At the DFT (r2SCAN) level, the Mössbauer hyperfine parameters of 197Au in tetragonal Mg₂PtAu (P4/mmm) shows a Mössbauer quadrupole splitting of gold of 0.19 mm/s, an Au-site Vzz of 1.76 ×10²¹ V/m² and an EFG asymmetry parameter η at the Au site of 0.00.

According to DFT (r2SCAN), the Mössbauer hyperfine parameters of 197Au in orthorhombic Sr₆Au₂P (Pnnm) has a Mössbauer quadrupole splitting of gold of 1.03 mm/s, an Au-site Vzz of 9.56 ×10²¹ V/m² and an EFG asymmetry parameter η at the Au site of 0.33.

According to DFT (r2SCAN), the Mössbauer hyperfine parameters of 197Au in orthorhombic Mg₅Au₂Sn₂ (Cmce) has a Mössbauer quadrupole splitting of gold of -1.76 mm/s, an Au-site Vzz of -16.3 ×10²¹ V/m² and an EFG asymmetry parameter η at the Au site of 0.35.

At the DFT (r2SCAN) level, the 193Ir Mössbauer spectrum of Hf2IrB2 (P4/mbm) shows a Mössbauer quadrupole splitting of iridium of 1.35 mm/s, an Ir-site Vzz of 8.76 ×10²¹ V/m² and an EFG asymmetry parameter η at the Ir site of 0.00.

According to DFT (r2SCAN), the Mössbauer hyperfine parameters of 197Au in rhombohedral Ba₂CuAu₆Ga (R3̄m) has a Mössbauer quadrupole splitting of gold of -3.02 mm/s, an Au-site Vzz of -28.0 ×10²¹ V/m² and an EFG asymmetry parameter η at the Au site of 0.30.

At the DFT (r2SCAN) level, the Mössbauer hyperfine parameters of 197Au in triclinic Y₃AuO₆ (P1̄) shows a Mössbauer quadrupole splitting of gold of 1.37 mm/s, an Au-site Vzz of 12.2 ×10²¹ V/m² and an EFG asymmetry parameter η at the Au site of 0.56.

At the DFT (r2SCAN) level, the Mössbauer hyperfine parameters of 193Ir in rhombohedral CaRhIr₂Al₄ (R3̄m) shows a Mössbauer quadrupole splitting of iridium of 0.18 mm/s, an Ir-site Vzz of 1.19 ×10²¹ V/m² and an EFG asymmetry parameter η at the Ir site of 0.00.

According to DFT (r2SCAN), the 193Ir Mössbauer spectrum of Zr2Ni5Ir (Pbam) has a Mössbauer quadrupole splitting of iridium of -2.44 mm/s, an Ir-site Vzz of -15.7 ×10²¹ V/m² and an EFG asymmetry parameter η at the Ir site of 0.20.

At the DFT (r2SCAN) level, the 197Au Mössbauer spectrum of FeAu2 (I4/mmm) shows a Mössbauer quadrupole splitting of gold of 0.33 mm/s, an Au-site Vzz of 3.10 ×10²¹ V/m² and an EFG asymmetry parameter η at the Au site of 0.00.

At the r2SCAN+rVV10 level, the Mössbauer hyperfine parameters of 193Ir in monoclinic IrBrCl₆ (C2/c) shows a Mössbauer quadrupole splitting of iridium of -2.66 mm/s, an Ir-site Vzz of -15.4 ×10²¹ V/m² and an EFG asymmetry parameter η at the Ir site of 0.87.

According to DFT (r2SCAN), the Mössbauer hyperfine parameters of 193Ir in tetragonal Sc₂MgIr₄Ga (P4/mmm) has a Mössbauer quadrupole splitting of iridium of 0.42 mm/s, an Ir-site Vzz of 2.59 ×10²¹ V/m² and an EFG asymmetry parameter η at the Ir site of 0.51.

According to r2SCAN+rVV10, the Mössbauer hyperfine parameters of 197Au in orthorhombic FrAuS (Cmcm) has a Mössbauer quadrupole splitting of gold of -6.02 mm/s, an Au-site Vzz of -56.6 ×10²¹ V/m² and an EFG asymmetry parameter η at the Au site of 0.13.